{"formula": "ordered SrPt2Sn0.5Ge0.5Si", "sg": "P-4m2, tetragonal", "case": "at 8 GPa", "xc": "r2SCAN meta-GGA", "volume strain ε_V [%]": -5.751}
{"formula": "ordered Cd0.5Zn0.5S", "sg": "P3m1, trigonal", "xc": "DFT (PBEsol)", "theoretical minimum direct band gap [eV]": 1.287}
{"formula": "ordered InAs0.5P0.5", "sg": "P4/nmm, tetragonal", "xc": "DFT-LDA", "electronic density of states near the Fermi level (within about 0.4 eV) [states/eV per atom]": 0.471}
{"formula": "Co1 Fe2 Ni5", "sg": "Pmmm, orthorhombic", "case": "+1.2% uniaxial strain along [001]", "xc": "MEAM (force field)", "average volume per atom [Å^3/atom]": 11.3}
{"formula": "Hf2 Nb1 S10 Zr2", "sg": "P3m1, trigonal", "case": "+0.5% biaxial strain in the (0001) plane", "xc": "MGGAC", "electronic density of states near the Fermi level (within about 0.4 eV) [states/eV per atom]": 0.182}
{"formula": "Hf2Ti2NbN5", "sg": "R-3m", "case": "+1.2% biaxial strain in the (0001) plane", "xc": "GAM", "electronic density of states near the Fermi level (within about 0.2 eV) [states/eV per atom]": 0.386}
{"formula": "S1 Se1 Ta1", "sg": "P-3m1, trigonal", "xc": "rev-vdW-DF2", "electronic density of states near the Fermi level (within about 0.4 eV) [states/eV per atom]": 0.487}
{"formula": "Al3 As2 B1 Sb2", "sg": "Cmm2, orthorhombic", "xc": "r2SCAN meta-GGA", "mass per unit volume [g/cc]": 4.310, "average nearest-neighbor distance ⟨d_NN⟩ [Å]": 2.345, "unit-cell parameter a [Å]": 8.047, "cell length b [Å]": 8.117, "cell parameter along the c axis [Å]": 5.724, "avg. 1NN shell distance (Sb site) [Å]": 2.337}
{"formula": "Sb3 Sc1 Se4 Te2", "sg": "Cm, monoclinic", "case": "-3% uniaxial strain along [010]", "xc": "r²SCAN+D3(BJ)", "effective mass of electrons [m₀]": 0.33}
{"formula": "Al2 B1 In2 P5", "sg": "Cm, monoclinic", "case": "+2.4% biaxial strain in the (010) plane", "xc": "PET-MAD-S 1.6 (machine-learned potential)", "average volume per atom [Å^3/atom]": 21.0}
{"formula": "Ba2 Ga1 O6 Ta1", "sg": "Fm-3m, cubic", "xc": "HSE06 hybrid DFT", "mass per unit volume [g/cc]": 7.904, "average nearest-neighbor distance ⟨d_NN⟩ [Å]": 2.169, "unit-cell parameter a [Å]": 8.052, "average distance from the Ta site to its 6 nearest neighbors [Å]": 1.995}
{"formula": "ordered Cd0.5Mg0.5Se0.25Te0.75", "sg": "P3m1, trigonal", "xc": "r2SCAN meta-GGA", "effective mass of electrons [m₀]": 0.15}
{"formula": "Zr2SSeTe2", "sg": "Pmm2", "xc": "r2SCAN meta-GGA", "remark": "doubtful: it includes the strain energy of another functional's geometry", "E_form [eV/atom]": -1.16}
{"formula": "Au1 In1 S2", "sg": "P42/m, tetragonal", "case": "+0.5% biaxial strain in the (001) plane", "xc": "DFT-LDA", "theoretical E_g [eV]": 2.52}
{"formula": "ordered KTa0.5Nb0.5O3", "sg": "Cm, monoclinic", "xc": "r2SCAN meta-GGA", "theoretical E_g [eV]": 2.61, "experiment": "KTa0.5Nb0.5O3 (alloy): band gap 3.6 eV"}
{"formula": "Pt6 S1 Te5", "sg": "R32, rhombohedral", "xc": "DFT (PBEsol)", "theoretical E_g [eV]": 0.00}
{"formula": "Hf2 Mn2 Zn1", "sg": "Immm, orthorhombic", "xc": "vdW-DF-cx", "E_form [eV/atom]": -0.12}
{"formula": "La4 O3", "sg": "I4/mmm, tetragonal", "case": "-0.5% biaxial strain in the (001) plane", "xc": "SevenNet-0 (machine-learned potential)", "average volume per atom [Å^3/atom]": 19.8}
{"formula": "ordered Ga0.75Al0.25Se0.75S0.25", "sg": "P3m1, trigonal", "case": "+1.5% biaxial strain in the (0001) plane", "xc": "PET-MAD-S 1.6+D3(BJ) (machine-learned potential)", "energy difference ΔE with respect to the unstrained lattice [meV atom⁻¹]": 4.103, "direction-averaged in-plane stress σ_ip (positive for tension) [GPa]": 1.795}
{"formula": "Sb4Te3", "sg": "R-3m", "case": "-3% uniaxial strain along [11-20]", "xc": "DFT-LDA", "remark": "doubtful: it relaxed to a cell whose proportions differ from the given one's by over 8%", "average volume per atom [Å^3/atom]": 30.6}
{"formula": "Ni4 Pt3 Sn1", "sg": "C2/m, monoclinic", "xc": "r2SCAN meta-GGA", "E_form [eV/atom]": -0.14}
{"formula": "Lu4ScTl5", "sg": "P4/mmm", "xc": "PET-OMat-S (machine-learned potential)", "remark": "doubtful: it relaxed to a cell whose proportions differ from the given one's by over 8%", "average volume per atom [Å^3/atom]": 25.5}
{"formula": "ordered Co3Al0.5Ga0.5", "sg": "P4/mmm, tetragonal", "case": "+1.5% biaxial strain in the (110) plane, other dimensions held", "xc": "r2SCAN meta-GGA", "electronic density of states near the Fermi level (within about 0.2 eV) [states/eV per atom]": 0.584, "near-E_F spin polarization [%]": -44.63, "maximum atom-resolved spin moment [μB]": 1.767}
{"formula": "FeI3", "sg": "R-3", "xc": "HISS", "theoretical E_g [eV]": 1.73}